Calculated properties

| formula | space group | system | method | remark | calculated minimum vertical band gap [eV] |
|---|---|---|---|---|---|
| tetragonal CsNaMgSe₂ | I4̄m2, No. 119 | - | AM05 | - | 2.275 |
| orthorhombic Ca₂PtO₄ | Cmmm, No. 65 | - | r2SCAN | - | 1.990 |
| monoclinic Ba₂Ga₂O₅ | C2/m, No. 12 | - | HSE06 | - | 4.527 |
| cubic TiRuCoGa | F4̄3m, No. 216 | - | HISS | doubtful | 0.765 |
| cubic NbRhGe | F4̄3m, No. 216 | - | PBEsol | - | 0.980 |
| anhydrite (CaSO₄) | Cmcm, No. 63 | +1.6% uniaxial deformation along [100] | HSE06 | - | 8.539 |
| rhombohedral ordered AlP₀.₂Sb₀.₈ | R3m, No. 160 | at a pressure of 1.5 GPa | HSE03 | - | 0.807 |
| trigonal Sr₃STe₂ | P3̄m1, No. 164 | - | ωB97X | - | 7.705 |
| β-KrF₂ | - | - | GW (G₀W₀@r2SCAN) | - | 7.493 |
| orthorhombic BaYAgSSe₂ | Cmcm, No. 63 | - | DD-RSH-CAM | - | 3.088 |
| monoclinic KNaTl₂Cl₄ | P2/m, No. 10 | at the lattice parameters of KNaTl₂Br₄ | HISS+SOC | - | 4.717 |
| monoclinic CdMgZnSSe₂ | Cc, No. 9 | -0.75% uniaxial deformation along [010] | DD-r2SCANH | - | 3.311 |